Q: What does HSE06@PBE give for the (010) surface of Ge4SSeTe2 in Cm (6.0 Å film)?
A: The VBM depth below vacuum is 5.01 eV.